At the r2SCAN+rVV10 level, O2 on hexagonal La2O3(0001) after fluorination, bearing 15.0 F per square nanometre (undissociated, 0.83 molecules/nm²) (remark: one of several forms of this termination; the surface is metastable, as it has a lower form) shows a shortest interfacial O-La bond, adsorbate O to substrate La of 3.03 angstrom and a maximum change in O–O bond length upon adsorption of -0.001 angstrom.